Simulation summary

NbZnPt2 in P4/mmm by RPA@r2SCAN -> formation energy -0.4 eV/atom
ZrCuAl in P63/mmc, on the lattice of TiCuAl by PBEsol+SOC -> density of states within about 0.2 eV of the Fermi level 0.724 states/eV per atom
ordered GaP0.875As0.125 in F-43m by HSE06 -> calculated band gap 2.1 eV
chalcopyrite copper gallium telluride by r2SCANh -> calculated band gap 1.3 eV; vs lab value: band gap = 1.18 eV (chalcopyrite)